According to r2SCAN+U, RaPuO$_{4}$(OH)·H$_{2}$O (P$\bar{1}$) has a formation energy from the elements of -2.04 eV atom⁻¹.
At the r2SCAN+rVV10 level, Ba2SnAs2 (P21/c) shows a formation energy from the elements of -1.10 eV atom⁻¹.
According to r2SCAN+rVV10, AlCs$_{9}$O$_{4}$ (I4/mcm) has a formation energy from the elements of -1.38 eV atom⁻¹.
At the r2SCAN+rVV10 level, Pu$_{2}$RbBr$_{7}$ (Cmmm) shows a formation energy from the elements of -1.90 eV atom⁻¹.
At the r2SCAN level, SnPd$_{3}$Ca (Cmcm) shows a formation energy from the elements of -0.61 eV atom⁻¹.
At the r2SCAN level, HfNbAg (P4/nmm) shows a formation energy from the elements of -0.07 eV atom⁻¹.
At the r2SCAN level, Pu2O5 (C2/c) shows a formation energy from the elements of -3.04 eV atom⁻¹.
According to r2SCAN, Ir$_{2}$VTaGe$_{2}$ (Pm) has a formation energy from the elements of -0.62 eV atom⁻¹.
According to r2SCAN+rVV10, zero-dimensional perovskite SnCs$_{4}$Br$_{6}$ has a formation energy from the elements of -1.74 eV atom⁻¹.
At the r2SCAN+rVV10 level, PtTe$_{2}$S$_{6}$ (C2/m) shows a formation energy from the elements of -0.08 eV atom⁻¹.
According to r2SCAN, Pd$_{2}$ScYSb$_{2}$ (Pm) has a formation energy from the elements of -1.18 eV atom⁻¹.
At the r2SCAN level, Ga$_{2}$PtLa$_{8}$ (C2/m) shows a formation energy from the elements of -0.49 eV atom⁻¹.